Computed values

DFT-PBEsol predicts that orthorhombic MgZnSnO4 in No. 74 ((001) biaxial strain, ε = +2%) has a longest distance from Zn to its first shell of neighbours of 2.142 Å and a strain normal to the (001) plane of -2.605 %.

DFT-PBEsol predicts that Mg2CdZnO4 in Pm (+1.6% biaxial strain in the (001) plane) has a longest distance from Zn to its first shell of neighbours of 2.018 Å and a strain normal to the (001) plane of -1.751 %.

DFT-PBE predicts that CdZn2O3 in Imm2 (+1.5% biaxial strain in the (100) plane) has a longest distance from Zn to its first shell of neighbours of 2.025 Å and a strain normal to the (100) plane of -1.442 %.

DFT-PBEsol predicts that monoclinic Zn2GeSiN4 in No. 7 ((010) biaxial strain, ε = +3%) has a longest distance from Zn to its first shell of neighbours of 2.096 Å and a strain normal to the (010) plane of -1.820 %.

DFT-PBEsol predicts that ZnSiO3 in Imm2 has a longest distance from Zn to its first shell of neighbours of 2.029 Å.

DFT-PBEsol predicts that orthorhombic MgZnO2 in No. 31 ((001) biaxial strain, ε = -2%) has a longest distance from Zn to its first shell of neighbours of 1.979 Å and a strain normal to the (001) plane of 2.063 %.

DFT-PBEsol gives monoclinic CdZn3S3Se in No. 6 ((001) biaxial strain, ε = +1.5%) a longest distance from Zn to its first shell of neighbours of 2.481 Å and a strain normal to the (001) plane of -1.358 %.

DFT-PBEsol predicts that orthorhombic Zn3S2Se in No. 44 ((010) biaxial strain, ε = -2%) has a longest distance from Zn to its first shell of neighbours of 2.427 Å and a strain normal to the (010) plane of 1.633 %.

DFT-PBEsol gives monoclinic MgZn3O4 in No. 8 (at p = 5 GPa) a longest distance from Zn to its first shell of neighbours of 1.972 Å and a change in volume of -3.291 %.

DFT-PBEsol gives ZnCl2 in Pna21 a longest distance from Zn to its first shell of neighbours of 2.272 Å.

r2SCAN+D3(BJ) predicts that CdSn2ZnO4 in Imm2 has a longest distance from Zn to its first shell of neighbours of 2.019 Å.

DFT-PBE predicts that monoclinic Mg5ZnO6 in No. 12 ((001) biaxial strain, ε = -2%) has a longest distance from Zn to its first shell of neighbours of 2.154 Å and a strain normal to the (001) plane of 1.005 %.

r2SCAN+D3(BJ) gives monoclinic Cd2SnZnO4 in No. 6 ((001) biaxial strain, ε = -1.2%) a longest distance from Zn to its first shell of neighbours of 2.013 Å and a strain normal to the (001) plane of 1.658 %.

DFT-r2SCAN gives monoclinic MgCdZn2Te4 in No. 8 ((001) biaxial strain, ε = -1.5%) a longest distance from Zn to its first shell of neighbours of 2.659 Å and a strain normal to the (001) plane of 1.530 %.

DFT-PBE gives ζ-FeZn13 ((001) biaxial strain, ε = +2%) a longest distance from Zn to its first shell of neighbours of 3.165 Å and a strain normal to the (001) plane of -1.764 %.

DFT-PBEsol gives Cd2ZnTe3 in Cmc21 (+2% biaxial strain in the (010) plane) a longest distance from Zn to its first shell of neighbours of 2.689 Å and a strain normal to the (010) plane of -1.827 %.

DFT-PBE gives orthorhombic SrCaNi5Zn5 in No. 35 (-3% strain applied along the [100] axis) a longest distance from Zn to its first shell of neighbours of 2.625 Å and a mean transverse strain of 0.812 %.

DFT-PBE gives orthorhombic Mg2Zn2TeSe3 in No. 42 ((001) biaxial strain, ε = -1.5%) a longest distance from Zn to its first shell of neighbours of 2.644 Å and a strain normal to the (001) plane of 1.781 %.

DFT-PBE predicts that Pb4Zn2SeTe5 in Pm (-2.4% biaxial strain in the (010) plane) has a longest distance from Zn to its first shell of neighbours of 2.723 Å and a strain normal to the (010) plane of 1.368 %.

DFT-PBE predicts that ZnSnO3 in C2/m (+0.8% biaxial strain in the (100) plane) has a longest distance from Zn to its first shell of neighbours of 2.060 Å and a strain normal to the (100) plane of -0.917 %.

DFT-PBEsol gives orthorhombic ZnB4Ge in No. 47 (at p = 6 GPa) a longest distance from Zn to its first shell of neighbours of 2.451 Å and a change in volume of -3.905 %.

DFT-PBE gives orthorhombic ZnGeN2 in No. 33 ((001) biaxial strain, ε = +2%) a longest distance from Zn to its first shell of neighbours of 2.111 Å and a strain normal to the (001) plane of -0.905 %.

DFT-PBEsol gives monoclinic CdZn5S3Se3 in No. 8 ((001) biaxial strain, ε = -1%) a longest distance from Zn to its first shell of neighbours of 2.456 Å and a strain normal to the (001) plane of 1.023 %.

DFT-PBEsol gives orthorhombic Pt10Zn3Sn3 in No. 38 ((100) biaxial strain, ε = +2.4%) a longest distance from Zn to its first shell of neighbours of 3.075 Å and a strain normal to the (100) plane of -3.138 %.

DFT (LDA) gives Mg6CdZnSe8 in Cmmm a longest distance from Zn to its first shell of neighbours of 2.690 Å.

DFT-PBE predicts that CdZn3O4 in Amm2 (+3% biaxial strain in the (001) plane) has a longest distance from Zn to its first shell of neighbours of 2.076 Å and a strain normal to the (001) plane of -4.793 %.

DFT-PBEsol predicts that orthorhombic Nb4Zn3Al6Si3 in No. 25 ((010) biaxial strain, ε = -1%) has a longest distance from Zn to its first shell of neighbours of 2.905 Å and a strain normal to the (010) plane of 0.728 %.

DFT-PBEsol predicts that monoclinic Sc3Zn2CdGa3O12 in No. 8 (-2% strain applied along the [010] axis) has a longest distance from Zn to its first shell of neighbours of 1.972 Å and a mean transverse strain of 0.672 %.

DFT-PBE gives monoclinic Cd2HgZn2S5 in No. 8 (-0.5% strain applied along the [010] axis) a longest distance from Zn to its first shell of neighbours of 2.397 Å and a mean transverse strain of 0.158 %.

DFT-PBEsol gives ZnMnTe2 in Pmmm (+0.75% biaxial strain in the (010) plane) a longest distance from Zn to its first shell of neighbours of 2.858 Å and a strain normal to the (010) plane of -0.610 %.

DFT-PBEsol predicts that wurtzite-derived ZnSiN2 (-1.5% strain applied along the [100] axis) has a longest distance from Zn to its first shell of neighbours of 2.040 Å and a mean transverse strain of 0.372 %.

DFT-PBE predicts that monoclinic ZnAl6SiN8 in No. 6 ((010) biaxial strain, ε = -0.75%) has a longest distance from Zn to its first shell of neighbours of 2.080 Å and a strain normal to the (010) plane of 0.495 %.